Computed values

epsilon-iron monosilicide (P2<sub>1</sub>3, no. 198), (001) surface, 4.4 Å thick film by PET-MAD-S 1.6 (machine-learned potential) => γ<sub>surf</sub> 2.71 J m⁻²
ordered Hf<sub>0.5</sub>Zr<sub>0.5</sub>O<sub>2</sub> (Pmmn, no. 59), (100) surface, 3.6 Å thick film by DFT-PBEsol (remark: doubtful: it includes the strain energy of another functional's geometry) => γ<sub>surf</sub> 1.08 J m⁻²
iron disilicide (Fm-3m, no. 225), (111) surface, 15.6 Å thick film by WC (remark: doubtful: it includes the strain energy of another functional's geometry) => γ<sub>surf</sub> 1.53 J m⁻²
NiFeB<sub>2</sub> (P2<sub>1</sub>/m, no. 11), (010) surface, 9.0 Å thick film by DFT-PBEsol (remark: doubtful) => γ<sub>surf</sub> 3.31 J m⁻²
chalcopyrite copper indium sulfide, (110) surface, 9.9 Å thick film by DFT-PBE => γ<sub>surf</sub> 0.40 J m⁻²
cubic GaMn<sub>3</sub> (Fm-3m, no. 225), (110) surface, 4.0 Å thick film by DFT-PBEsol (remark: not the ground state; doubtful) => γ<sub>surf</sub> 1.92 J m⁻²
titanium nitride, (001) surface, 14.6 Å thick film by PET-OMat-S (machine-learned potential) => γ<sub>surf</sub> 1.10 J m⁻²
GeSb<sub>2</sub>Se<sub>2</sub>Te<sub>2</sub> (R-3m, no. 166), (10-11) surface, 7.1 Å thick film by DFT (r2SCAN) => γ<sub>surf</sub> 0.14 J m⁻²
Ge3C (P63mc), (10-10) surface, 6.2 Å film by DFT-PBEsol (remark: doubtful: the reference from which the result counts may be unsound) => γ<sub>surf</sub> 0.77 J m⁻²
ordered CoGe<sub>0.5</sub>Si<sub>0.5</sub> (P2<sub>1</sub>, no. 4), (001) surface, 4.5 Å thick film by AM05 (remark: doubtful: it includes the strain energy of another functional's geometry) => γ<sub>surf</sub> 2.31 J m⁻²
Mn<sub>2</sub>CaP<sub>2</sub> (P-3m1, no. 164), (11-20) surface, 5.6 Å thick film by PET-OMat-S (machine-learned potential) => γ<sub>surf</sub> 1.12 J m⁻²
ordered MoAs<sub>0.5</sub>P<sub>0.5</sub> (Pmn2<sub>1</sub>, no. 31), (100) surface, 9.9 Å thick film by MACE-MPA-0 (machine-learned potential) => γ<sub>surf</sub> 1.79 J m⁻²
ordered InAs<sub>0.6</sub>Sb<sub>0.4</sub> (R3m, no. 160), (11-20) surface, 4.4 Å thick film by PBE+D3(BJ) (remark: doubtful: it includes the strain energy of another functional's geometry) => γ<sub>surf</sub> 0.48 J m⁻²
beta-Ga2O3 (C2/m), (100) surface, 11.9 Å film by WC (remark: doubtful: it includes the strain energy of another functional's geometry) => γ<sub>surf</sub> 0.70 J m⁻²
AgLi<sub>3</sub> (Fm-3m, no. 225), (110) surface, 6.8 Å thick film by AM05 => γ<sub>surf</sub> 0.74 J m⁻²
NaYOS (P3m1, no. 156), (11-20) surface, 4.2 Å thick film by DFT-PBEsol => γ<sub>surf</sub> 0.46 J m⁻²
MnP-type nickel monosilicide, (001) surface, 8.3 Å thick film by DFT-PBEsol => γ<sub>surf</sub> 2.13 J m⁻²
PdPtSi (C2/m, no. 12), (010) surface, 7.9 Å thick film by DFT-PBEsol => γ<sub>surf</sub> 1.64 J m⁻²
MnNaP (P4/nmm, no. 129), (100) surface, 7.5 Å thick film by DFT (LDA) (remark: doubtful: it includes the strain energy of another functional's geometry) => γ<sub>surf</sub> 1.40 J m⁻²
CdSnSb2 (P3m1), (11-20) surface, 6.9 Å film by DFT-PBEsol => γ<sub>surf</sub> 0.37 J m⁻²
PdTe2 (P-3m1), (10-10) surface, 10.6 Å film by PET-MAD-S 1.6 (machine-learned potential) => γ<sub>surf</sub> 0.29 J m⁻²
zinc metastannate (C2/m, no. 12), (100) surface, 18.9 Å thick film by DFT-PBE => γ<sub>surf</sub> 0.60 J m⁻²
ZnCd<sub>2</sub>MgS<sub>2</sub>O<sub>2</sub> (Amm2, no. 38), (110) surface, 3.5 Å thick film by SevenNet-l3i5 (machine-learned potential) => γ<sub>surf</sub> 0.45 J m⁻²
NiCoSi<sub>4</sub> (P4/mmm, no. 123), (101) surface, 9.2 Å thick film by PBE+rVV10L (remark: doubtful: it includes the strain energy of another functional's geometry) => γ<sub>surf</sub> 1.54 J m⁻²